First-principles data

CCSD(T)//ωB97X-D3(BJ) run on F⁻ formation from gaseous GeF₂Cl by electron-induced ion-pair dissociation, leaving GeFCl⁺ (remark: not checked against measurements) finished: thermodynamic threshold (T = 0 K) = 10.47 eV
B2GP-PLYP-D3(BJ)//ωB97X-D3(BJ) run on gas-phase dissociation CrO2Me2 → CrO2Me + CH3 (remark: not checked against measurements; the double hybrid and the other functionals disagree; spin-contaminated) finished: bond cleavage energy at 0 K = 4.50 eV
r2SCAN on rescaled PBEsol geometries run on Co (space group P63/mmc), cleavage through a sheet of Se on Co sites in the (0001) plane, 4.78 Se per nm² or 1 per 4 primitive cells of the plane, neutral cell, cut between atomic planes 1.98 Å apart (remark: not checked against measurements) finished: change in rigid work of separation per Se atom relative to the pure crystal = -2.09 eV, peak tensile stress in unrelaxed cleavage, approximated by the stress at PBEsol's peak-stress opening = 21.4 GPa, estimated change in peak cohesive stress (σ_max − σ_max,pure)/σ_max,pure at the PBEsol peak-traction opening = -38.4 %
r²SCAN run on Si (space group No. 227), ordered alloy with germanium at a site fraction x = 1/32 on the silicon sublattice, neutral Si31Ge cell of symmetry I-43m, in tension along [111], other stresses relaxed finished: ε_trans along [11̄0] at ε_axial = +15% = -1.5 %, ε_trans along [11̄0] at ε_axial = +17.5% = -1.6 %, ε_trans along [11̄0] at ε_axial = +20% = -1.7 %, ε_trans along [11̄0] at ε_axial = +22.5% = -1.7 %
r²SCAN run on InGaZnO₄ in a low-density amorphous state at 5.53 g/cm³, O atom (bonded to 2 In and 2 Zn; 2.58 Å from the defect) at an O vacancy holding two H (charge 0; as two H on metals; the missing O was bonded to 2 In, 1 Ga and 1 Zn; nearest metals Ga at 1.7 Å, Zn at 2.1 Å, In at 2.5 Å, In at 2.8 Å and Ga at 2.9 Å) (remark: not checked against measurements; a learned potential made the glass; with the core hole its sign may differ) finished: initial-state oxygen 1s core-electron binding energy minus its mean value in the film without defects = 0.25 eV, initial-state ΔBE(O 1s) vs. the same atom without the defect = 0.24 eV
r2SCAN + Boltzmann transport with a constant mean free path run on CaPd2Al3 (space group P6/mmm), r2SCAN structure (remark: this method missed its lab check; a component's sign depends on the scattering that is assumed; the bands' parts of the mean Hall coefficient nearly cancel, so unequal scattering could change even its sign) finished: low-field ordinary Hall constant at 295 K for a field applied along the a direction (positive if hole-like) = 1.37 ×10⁻¹⁰ m³/C, weak-field ordinary Hall constant at 295 K for a c-axis field (positive if hole-like) = -5.57 ×10⁻¹⁰ m³/C, low-field ordinary Hall constant at 295 K, averaged over field directions (positive if hole-like) = -0.942 ×10⁻¹⁰ m³/C
rev-vdW-DF2 run on reaction Ru(EtCp)* + H* → Ru* + EtCpH* on Al-terminated RuAl(100), EtCpH: 1-ethylcyclopentadiene (remark: the saddle is only one stage's, and another may be higher; a much lower path may exist; DFT didn't follow the whole path) finished: TS Ru···C distance (bond cleavage) = 3.09 angstrom, d(C–H) at the transition state for the incipient bond = 1.65 angstrom, absolute value of the transition-state imaginary frequency, frozen slab = 889 1/cm, net atomic Bader charges summed over the adsorbate in the transition state = -2.78 e, zero-point vibrational energy correction to the forward reaction barrier = -0.14 eV
harmonic transition-state theory on r2SCAN+rVV10//rev-vdW-DF2 run on CH₂CH₂I* dissociation to CH₂ICH* + H* at the (110) surface of tungsten (remark: the same calculation in rev-vdW-DF2 missed its lab check on barriers; the path may rise further; only an estimate, as no saddle converged) finished: 200 °C forward rate constant, log10(k/s⁻¹) = 10.8, 300 °C forward rate constant, log10(k/s⁻¹) = 11.3, 400 °C forward rate constant, log10(k/s⁻¹) = 11.7, 300 °C reverse rate constant per site at unit coverages, log10(k/s⁻¹) = 8.0
r2SCAN+rVV10 run on hydroxylated β-Ga2O3(010), with 5.8 terminal OH and 5.8 bridging OH per nm², 1.37 nm² cell finished: VBM of the upper half of the slab vs. vacuum = -6.92 eV, CBM of the slab's upper half vs. vacuum = -3.46 eV
HSE run on alpha-GaN, Si_N, charge 0, spin 1/2, about C1 symmetry, nucleus: Ga with 4 N at 1.93 to 1.95 Å, 4.99 Å from the atom with the most spin (remark: the isotropic part lacks core polarization) finished: smallest-magnitude principal value of the ⁶⁹Ga hyperfine tensor = 18.7 MHz, ⁶⁹Ga A-tensor eigenvalue of intermediate magnitude = 19.6 MHz, ⁶⁹Ga A-tensor eigenvalue of largest magnitude = 29.7 MHz
PBE0-D3(BJ) run on the gas-phase reaction B(NEt2)3 → B(NEt2)2 + NEt2 finished: B-N bond distance to the departing ligand in the reactant complex = 1.439 angstrom, summed Wiberg-Mayer bond order to the departing ligand = 1.12, compliance-based force constant of the bond that breaks = 517 N/m, Bader charge of the leaving ligand in the reactant = -0.75 e, electronic dissociation energy to unrelaxed fragments = 483 kJ/mol
rev-vdW-DF2 run on Cu(dmap)2 adsorbed on Al-terminated θ-CuAl2(001) precovered with 15.9 Al per nm², 1.83 nm² cell, dmap: 1-dimethylamino-2-propoxide (remark: an adsorbed state may be short-lived) finished: longest C-N bond length in the adsorbate = 1.48 angstrom
PBE0-D3(BJ)//ωB97X-D3(BJ) run on gas-phase dissociative electron attachment e⁻ + HfCp2F → HfCp2⁻ + F (remark: not checked against measurements) finished: thermodynamic threshold (T = 0 K) = 6.35 eV
HSE run on wurtzite AlN with Si on 18.8% of the cation sites and compensating vacancies on 6.25% of the cation sites, stress-free, one quasi-random Al36Si9N48 cell, single domain (remark: not checked against measurements) finished: piezoelectric tensor element e33 = 1.53 C/m², piezoelectric tensor element e31 = -0.60 C/m², piezoelectric tensor element e15 = -0.30 C/m², piezoelectric modulus e31,f of a laterally clamped film = -1.04 C/m²
r2SCAN+rVV10 run on amorphous WO3 with 4.1 OH per nm² (a model of tungsten's native oxide), reaction O-H* + Ru(tmm)(CO)3 → O-Ru(CO)3(tmm·H)* (Ru(tmm)(CO)3 = tricarbonyl(trimethylenemethane)ruthenium) at a full inhibitor layer of acetic acid (bound by AcOH + OH* → C2H3O2* + H2O; 3.4 per nm²), less one molecule per cell,, 1.46 nm² cell (remark: not checked against measurements; from a constrained structure, not a true saddle; one patch of a glass that a learned potential made) finished: saddle-point energy relative to the isolated reactants = 0.21 eV, energy barrier with respect to the adsorbed state = 1.00 eV, TS energy on the inhibited surface relative to that on the uninhibited surface, each at its best site = -0.01 eV
HSE06 ΔSCF on r2SCAN+rVV10 geometries run on bare α-Al2O3(0001), Si atom (bonded to 3 Cl and Si; one of 2 alike) of intact adsorbed Si2Cl6, coverage 0.73 per nm² (remark: not checked against measurements; at best metastable, as a reacted form is lower) finished: Si 2p3/2 binding energy shift relative to Si bonded to 3 Cl and Si in gas-phase Si₂Cl₆ = 0.04 eV
HSE run on wurtzite Al₀.₇₅Sc₀.₂₅N in which Hf replaces 4.17% of the cations and C replaces 4.17% of the anions, stress-free, one quasi-random Al34Sc12Hf2C2N46 cell, single domain (remark: the same calculation in r2SCAN+rVV10 missed its lab check) finished: d33 = 19.5 pm/V, d31 = -6.9 pm/V, d15 = -2.1 pm/V, effective piezoelectric coefficient d33,f of a clamped film along c = 11.43 pm/V
HSE run on tetragonal (P42/nmc) Hf0.5Zr0.5O2 with Sc on 12.5% of the cation sites and Nb on 12.5% of the cation sites, stress-free, one quasi-random Hf12Zr12Sc4Nb4O64 cell (remark: not checked against measurements; the tetragonal cell is distorted, and is tetragonal only on average) finished: shortest edge length of the pseudo-cubic unit cell = 5.058 angstrom, intermediate edge length of the pseudocubic cell = 5.061 angstrom, pseudocubic long-axis length = 5.215 angstrom
HSE run on oxygen vacancy with incorporated sulfur near the interface between amorphous Al₂O₃ and the amorphous InGaZn₄O₇ beneath it, 0.1 Å into the amorphous Al2O3 from interface 1 (remark: one site in one model; a metastable level; the glass itself may hold the carrier; includes a wider rearrangement of the stack; this method missed its lab check) finished: (+1/0) charge transition level above the a-InGaZn₄O₇ VBM = 0.70 eV
scalar-relativistic CCSD(T) run on two-atom system of uncharged Be and Hg in free space, lowest electronic state found, spin-unrestricted (remark: unlike r2SCAN's) finished: 2M_S at R = 1.5 Å = 0.00
r²SCAN run on titanium-doped ZrO₂ in the polar Pca2_1 phase, Ti on 3.12% of cation sites, stress-free, one quasi-random Zr31TiO64 cell, uniform polarization reversal with the polar and spacer layers swapping roles (remark: not checked against measurements; another path to the same state is lower) finished: polarization reversal barrier = 67.7 meV per formula unit
HSE06 + transition-state theory with a kT/h prefactor run on oxygen vacancy near the a-SiO₂/a-InGaZnO₄ interface (model 2), 3.4 Å into the amorphous InGaZnO4 from interface 2, total charge +2, reaction: H in the O vacancy + H on a nearby anion → the vacancy + H2 (remark: one path at one site in one model; more than one step, with one saddle converged; not checked against measurements) finished: common logarithm of the forward rate coefficient in s⁻¹, with zero-point correction, at 125 °C = -7.9, common logarithm of the forward rate coefficient in s⁻¹, with zero-point correction, at 400 °C = 0.8
rev-vdW-DF2 on r2SCAN+rVV10 geometries run on Bi adatom on free-standing single-layer 1T-PtSe₂ with a V_Pt monovacancy (remark: not checked against measurements) finished: permeation barrier through the sheet from the upper side, relative to the adsorption site where the atom lands = 1.17 eV, ΔE‡ for upward passage through the sheet, relative to the landing site on the lower face = 2.55 eV
r2SCAN-D4//ωB97X-D3(BJ) run on gas-phase ion-pair formation e⁻ + AsH(OMe) → AsH⁻ + OCH3⁺ (rearranged) + e⁻ (remark: not checked against measurements) finished: thermodynamic threshold (T = 0 K) = 9.04 eV
r²SCAN run on amorphous multicomponent oxide with In, Ga and Zn cations in a mole ratio of 1:1:2, Ga atom (neighbours O at 1.83, 1.85 and 1.86 Å; H at 1.63 Å; nearest metal Ga at 3.02 Å; 1.63 Å from the defect) at an O vacancy holding two H (charge +1; as two H on metals; the missing O was bonded to 1 Ga and 2 Zn; nearest metals Ga at 1.9 Å, Zn at 2.0 Å, Zn at 2.2 Å, Zn at 3.2 Å and Ga at 3.3 Å) (remark: a learned potential made the glass; the structure isn't a minimum in HSE06; this method's Ga and In couplings were 30 to 70% too small in two measured radicals; the isotropic part lacks core polarization; this form is never the stable one in HSE06) finished: isotropic hyperfine parameter for ⁶⁹Ga = 28.9 MHz, principal value of A(⁶⁹Ga) with the smallest magnitude = 24.0 MHz, principal ⁶⁹Ga HFCC (middle in magnitude) = 24.5 MHz, principal ⁶⁹Ga HFCC (largest in magnitude) = 38.3 MHz
LAK ΔSCF on r2SCAN geometries run on amorphous In-Ga-Zn oxide (In:Ga:Zn = 1:3:6), O atom (of a hydroxyl; neighbours Zn at 1.99 Å (which has 5 O), Zn at 2.00 Å (5 O), Ga at 2.21 Å (5 O); H at 0.989 Å; 0.99 Å from the defect) at interstitial H (charge -1; as a hydroxyl; nearest metals Zn at 2.4 Å, Zn at 2.4 Å, Zn at 2.6 Å, Ga at 2.7 Å and Ga at 2.8 Å) (remark: a learned potential made the glass; metals trap two of the electrons, and in HSE06 such forms are almost never as stable as charge +1; includes a lasting rearrangement of the glass; without the cell's charged background, about 0.2 eV higher per unit of positive charge) finished: ΔBE(O 1s) relative to the O mean in the defect-free film = 0.54 eV
scalar-relativistic r2SCAN run on two-atom system of uncharged Si and Xe in free space, lowest electronic state found, the interaction energy over the bare nuclei's repulsion (remark: not checked against measurements) finished: screening function of the repulsive pair potential at 2 Å = 0.000651, screening function of the repulsive pair potential at 2.2 Å = 0.000291, screening function of the repulsive pair potential at 2.4 Å = 0.000103, screening function of the repulsive pair potential at 2.6 Å = 1.07e-05, screening function of the repulsive pair potential at 2.8 Å = -3.06e-05
HSE06 on r2SCAN+rVV10 geometries run on polar o-phase of HfO₂ (Pca2₁), (111) film at 0% biaxial strain (remark: not checked against measurements) finished: computed VBM–CBM gap = 6.15 eV
GGA-PBEsol run on rutile TiO₂ supercell (8 formula units) containing 1 oxygen vacancy and 2 Ga substituting for Ti, lowest arrangement found, (110) film clamped to the lattice of MoO2, space group P1, the ideal rutile cell's axes a ≤ b (remark: the same calculation in r2SCAN+rVV10 missed its lab check; for one orientation of the dopants; the cell is polar, so this may be a frozen ferroelectric's response; r2SCAN+rVV10 missed a lab check of how strain shifts anatase's soft mode; undoped rutile TiO2 comes out much too soft) finished: soft-mode frequency along the a axis = 48 1/cm, ω_soft (E ∥ b) = 48 1/cm, c-axis soft-mode frequency = 319 1/cm, a-axis soft-mode contribution normalized to the a-axis ionic dielectric constant = 0.29, soft-mode dielectric strength normalised to the sum over all polar phonons (E ∥ b) = 0.37, ratio of the soft-mode dielectric strength to the ionic permittivity along c = 0.16
CCSD(T)//ωB97X-D3(BJ) run on GeH₃⁺ + Cl + 2e⁻ channel in electron ionization of gaseous GeH₃Cl (remark: not checked against measurements) finished: thermodynamic threshold (T = 0 K) = 12.05 eV
r2SCAN-D4//ωB97X-D3(BJ) run on gas-phase dissociative electron attachment e⁻ + RhMeCl → RhMe⁻ + Cl (remark: not checked against measurements) finished: thermodynamic threshold (T = 0 K) = 2.53 eV
r²SCAN run on zinc-blende GaAs, Wᵢ, charge 0 (remark: such values missed their lab check; one k-point can split like atoms by about 0.3 eV) finished: initial-state As 3d core-level shift (CLS) in binding energy vs. pristine bulk, mean over 6 atoms 2.9 Å from the defect centre = 0.00 eV, initial-state As 3d core-level shift (CLS) in binding energy vs. pristine bulk, mean over 4 atoms 5.0 Å from the defect centre = 0.10 eV